With LDA on r2SCAN geometries, we obtain for shear displacement by [001] across the (110) plane in titanium(IV) oxide in P4_2/mnm (glide plane in the 0.71 Å interlayer gap) (remark: not checked against measurements) a γus (normal relaxation only) of 1506 mJ/m².
With scalar-relativistic LDA, we obtain for a two-atom system of uncharged F and Te in free space (b = 0 trajectory on the lowest electronic state found, as a function of relative translational energy) (remark: not checked against measurements) a minimum internuclear distance at a collision energy of 1000 eV of 0.4858 Å and a minimum internuclear distance at a collision energy of 3000 eV of 0.3189 Å.
With r2SCAN+rVV10, we obtain for a free-standing (100) slab of antipolar orthorhombic (Pbca) Hf0.5Zr0.5O2 with 6 cation layers (indexing cell 10.0 × 5.2 × 5.1 Å, alternate-plane Hf/Zr order, substitution per face: 2 NH for O per 27 Å²) (remark: not checked against measurements; sensitive to the arrangement of H; the k-mesh can miss a band edge) a bulk-referenced electron affinity (average of the two surfaces) of 1.82 eV.
Calculations on Ta_Al substitution at the Σ3 (112)[1-10] STGB in CsCl-type NiAl (4.98 solutes per nm² of boundary) with DFT (r2SCAN) yield a closest Ta-Ni approach of 2.47 Å, a closest Ta-Al approach of 2.87 Å and a dilation normal to the GB plane relative to the clean GB of 0.12 Å.
With HSE06 on r2SCAN geometries, we obtain for an O atom (bonded to 1 In, 1 Ga and 1 Zn at 1.79 to 2.13 Å) in amorphous In-Ga-Zn oxide (In:Ga:Zn = 1:1:2) (defect-free, quenched sample 2) (remark: such values missed their lab check; a learned potential made the glass) a ¹⁷O quadrupole coupling constant (C_Q) of 5.88 MHz.
Calculations on a layer of adsorbed CH on Si-terminated hexagonal MoSi2(10-11) (1.07 nm² of surface per periodic cell) with RPBE//rev-vdW-DF2 (remark: not checked against measurements; at best metastable in rev-vdW-DF2; lies above a mixture of thinner and denser layers in rev-vdW-DF2) yield an E_f per adsorbate at 11.2 nm⁻² (average, referenced to CH4(g) and H2(g)) of 1.86 eV.
Calculations on tetragonal (P42/nmc) ZrO2 with Si on 6.25% of the cation sites and Ti on 6.25% of the cation sites (stress-free, one quasi-random Zr28Si2Ti2O64 cell) with hybrid DFT (HSE06) (remark: not checked against measurements; the tetragonal cell is distorted, and is tetragonal only on average) yield a shortest pseudocubic lattice parameter of 5.026 Å, a median of the three pseudocubic lattice parameters of 5.056 Å and a longest pseudocubic lattice parameter of 5.249 Å.
Calculations on an O atom (bonded to 3 In; to 3 In and 1 Zn without the defect; 3.34 Å from the defect) at interstitial H (charge +1; as a hydroxyl; nearest metals Ga at 2.5 Å, In at 2.7 Å, Zn at 3.0 Å, In at 3.2 Å and Ga at 3.6 Å) in amorphous InGaZnO4 (cooled at 270 K/ps) with DFT (r2SCAN) (remark: not checked against measurements; a learned potential made the glass; without the cell's charged background, about 0.2 eV higher per unit of positive charge; with the core hole its sign may differ) yield an initial-state O 1s core-level binding energy shift relative to the O average in the defect-free film of -0.01 eV and an O 1s BE shift (initial state only, same atom, defective minus pristine) of -0.31 eV.
Calculations on H migration by the interstitial mechanism in IrAl in Pm-3m with PBEsol on rescaled r2SCAN geometries (remark: not checked against measurements; the real crystal is probably full of vacancies, unlike this ideal one) yield a 3D migration energy barrier Em without zero-point correction of 0.61 eV and a 3D diffusion barrier with r2SCAN zero-point correction of 0.62 eV.
Calculations on the reaction Cl(g) + H* → HCl(g) (abstraction by a radical) at a surface Si atom at a step's edge on H-terminated 4H-SiC(000-1) with bilayer steps (cell cross-section 2.62 nm² parallel to the surface) with ωB97M-V//r2SCAN+rVV10 with a CCSD(T) cluster correction (remark: r2SCAN+rVV10 missed its lab check on barriers; a barrierless path may exist; a carrier lies partly on the slab's underside; no saddle was found; the surface has already gained unpaired spins) yield an activation energy from the adsorbed state of 0.32 eV.
Calculations on interstitial As in CaF2 in Fm-3m with r2SCAN with HSE06 band edges (remark: a lower state may be missing; a charge may not be stable; the host's gap may be too narrow) yield a charge-state transition level (+1/0) referenced to the VBM of 6.02 eV, a charge-state transition level (+1/0) under the CBM of 3.42 eV, a charge-state transition level (0/-1) referenced to the VBM of 6.06 eV and a charge-state transition level (0/-1) under the CBM of 3.39 eV.
Calculations on a Ga atom (bonded to 4 O; 3.65 Å from the defect) at an O vacancy holding one H (charge +1; as H on metal; the missing O was bonded to 2 Ga and 2 Zn; nearest metals Ga at 1.8 Å, Zn at 2.1 Å, Ga at 2.4 Å, Zn at 2.6 Å and Ga at 3.4 Å) in a-Ga-Zn-O (cation ratio Ga:Zn = 2:1) with DFT (r2SCAN) (remark: such values missed their lab check; a learned potential made the glass) yield a ⁷¹Ga quadrupolar coupling constant C_Q of 17.4 MHz and a quadrupole asymmetry parameter η of 0.54.
Calculations on a Ga atom (in C2H6Ga; bonded to 2 C, and to 3 Ir of the surface) of the adsorbed product of the step GaMe3 → GaMe2* + Me* on bare Ir(111) surface (adsorbate coverage of 0.98 per nm²) with r2SCAN+rVV10 (remark: the product may have lower forms) yield a r(Ga-C) of 1.99 Å, a shortest Ga–Ir_surf bond distance of 2.65 Å, a longest Ga–Ir bond length to the surface of 2.67 Å and a vertical position with respect to the top non-H surface atom prior to adsorption of 2.2 Å.
With transition-state theory on r2SCAN+rVV10, we obtain for the reaction Ru(EtCp)2 → C14H17Ru* + H* (by C-H scission; Ru(EtCp)2 = bis(ethylcyclopentadienyl)ruthenium) at a full inhibitor layer of butylphosphonic acid (bound by BuPO3H2 → PC4H10O3* + ½ H2; 5.7 per nm²), less one molecule per cell, on bare Ru(0001) (1.57 nm² cell, gas at 10 Pa) (remark: not checked against measurements; the reference layer relaxed to a lower form; with estimated vibrations) an Arrhenius activation energy of the surface reaction starting from the adsorbed state at 250 °C of 1.78 eV, a log10 of the first-order pre-exponential factor for reaction of the adsorbed species in s⁻¹ at 250 °C of 12.8, a log k (base 10, k in s⁻¹) for the surface reaction from the adsorbed state at 250 °C of -4.3, a log10(k_−1/s⁻¹) for the reverse step at 250 °C of 12.8 and a log10 of the reactive uptake coefficient at 250 °C of -17.0.
Calculations on an H atom (neighbours In at 1.99 Å (which has 5 O), In at 2.08 Å (4 O); nearest O at 2.54 and 2.71 Å) at an O vacancy holding one H (charge +1; as H on metal; the missing O was bonded to 3 In; nearest metals In at 2.1 Å, In at 2.2 Å, In at 2.4 Å, In at 3.1 Å and In at 3.2 Å) in amorphous In-Ga-Zn-O (In:Ga:Zn = 4:2:3) with DFT (r2SCAN) (remark: such values missed their lab check, which had only other elements; a learned potential made the glass) yield a ²H NMR quadrupolar coupling parameter C_Q of 0.023 MHz and a quadrupole asymmetry parameter η of 0.88.
With r2SCAN on r2SCAN+rVV10 geometries, we obtain for an Al atom (in C4H10Al; bonded to 2 C, and to 3 N of the surface) of the adsorbed product of the step N-H* + AlEt3 → N-AlEt2* + C2H6 on NH2/NH-terminated β-Si3N4(0001) with 6.0 NH2 nm⁻² and 6.0 NH nm⁻² (adsorbate coverage of 0.67 per nm²) (remark: the product may have lower forms) a net Bader charge of the aluminum atom in the ground state of 2.34 e, a Bader atomic charge q(Al) in the core-hole final state, hole charge counted of 2.40 e and an adsorbate's uptake of Bader electrons in response to core ionisation (overstates the charge transfer) of 0.42.